Simulation summary

Formula	Space group	System	measured	Theory	Remark	Result
tetragonal VNi2Si3	#115	-	-	LDA	-	electronic DOS in a window of about ±0.4 eV centered on the Fermi energy 0.663 states/eV per atom
rhombohedral YZrN2	#166	Nb_Zr, site fraction 1/7	-	PBEsol	-	electronic DOS in a window of about ±0.4 eV centered on the Fermi energy 0.239 states/eV per atom
tetragonal Pt3Al	#140	Cr_Al, site fraction 1/8	-	r2SCAN+rVV10	-	substitution energy 2.06 eV
trigonal Nb3TiC2Ge2	#156	(11-20)-oriented surface, thickness t = 6.3 Å	-	r²SCAN	-	work function φ 4.00 eV
orthorhombic Nb5Te	#65	Vac_Nb[0] (site 3 of 3), supercell of 24 atoms	-	r²SCAN	-	electronic DOS in a window of about ±0.4 eV centered on the Fermi energy 0.800 states/eV per atom
MgScAu2Si2	P-6m2	-	-	SCAN	-	electronic DOS in a window of about ±0.4 eV centered on the Fermi energy 0.304 states/eV per atom
tetragonal TaFePt14	#123	Vac_Pt[0] (site 1 of 5), supercell of 32 atoms	-	PBEsol+DMFT	-	largest lasting magnetic moment of any d shell in the paramagnetic regime 2.955 μB; max. instantaneous d moment 3.079 μB
rhombohedral In5N4P	#160	-	-	PET-OMAD-S (machine-learned potential)	-	Voigt–Reuss–Hill shear modulus 39.93 GPa; VRH Young's modulus 106.8 GPa; C11 167.7 GPa; C12 84.48 GPa; C13 69.76 GPa; C33 202.4 GPa
orthorhombic Zr2ZnSi	#38	(010)-oriented surface, thickness t = 5.7 Å	-	LDA	doubtful: it includes the strain energy of another functional's geometry	surface energy 2.38 J/m²
TiCoNiZn	I-4m2	(100) surface, 7.7 Å film	-	vdW-DF-C09	-	work function φ 4.00 eV
NaLaTi2O6	R3	neutral Ti-on-La antisite, 40-atom cell	-	DD-r2SCANH	-	calculated highest occupied to lowest unoccupied eigenvalue gap 2.268 eV; total spin moment per cell 1 μB; largest atomic spin magnetic moment 0.655 μB
tetragonal TiTaGe	#139	-	-	LDA	-	electronic DOS in a window of about ±0.2 eV centered on the Fermi energy 0.607 states/eV per atom
monoclinic SrW2O6	#12	(010)-oriented surface, thickness t = 8.8 Å	-	r2SCAN+rVV10	-	calculated minimum direct energy gap 2.003 eV
hexagonal PrNi5	#191	-	a = 4.95, c = 3.97 Å (Zn5Ca type), density 8.55 g/cm³ (CaCu5 type, X-ray density from lattice constants)	PBEsol	-	unit-cell parameter a 4.820 Å; c 3.921 Å; ρ_calc 9.143 g/cc; mean NN distance 2.467 Å; mean interatomic distance between praseodymium and its 18 nearest neighbouring atoms 2.999 Å
Mg2IrCuO6	R3	neutral Mg vacancy (site 1 of 2), 40-atom cell, from the pure elements	-	r2SCAN+SOC	doubtful: it includes the strain energy of another functional's geometry	defect formation energy 7.15 eV
monoclinic MoSi2O6	#15	(001)-oriented surface, thickness t = 4.9 Å	-	PBEsol	-	conduction band minimum below the vacuum level 4.40 eV
monoclinic In5Al3N8	#6	Vac_In[0] (site 1 of 4), supercell of 32 atoms	-	HSE06	-	average outward breathing displacement of the defect's nearest neighbours 0.162 Å; largest displacement magnitude among host-lattice atoms 0.320 Å
orthorhombic Ta3B4	#71	Mo_Ta (12-fold site), site fraction 1/15	-	AM05	doubtful: it includes the strain energy of another functional's geometry	substitution energy 1.21 eV
monoclinic Al25Te2P27	#8	two dopants in close proximity	-	optPBE-vdW	-	calculated largest energy gap near the Fermi level 0.455 eV; calculated highest occupied to lowest unoccupied eigenvalue gap 0.455 eV
CeCoGeH	P4/nmm	(101) surface, 10.4 Å film	-	r²SCAN	-	ionisation energy 4.06 eV
orthorhombic Al4PAsSb2	#38	-	-	r²SCAN	-	calculated largest energy gap near the Fermi level 0.988 eV; calculated highest occupied to lowest unoccupied eigenvalue gap 0.988 eV
monoclinic Cd3Zn2Se3S2	#8	-	-	PBEsol	-	average electron effective mass 0.09 m0
monoclinic Pd3Ag2Sb	#10	-	-	PBEsol+DMFT	-	calculated band-gap energy 0.00 eV
orthorhombic Ta2O5	#65	-	Ta2O5 (phase not stated): band gap 4.1 eV (approximate value)	r2SCANh	-	calculated largest energy gap near the Fermi level 3.440 eV; calculated highest occupied to lowest unoccupied eigenvalue gap 3.440 eV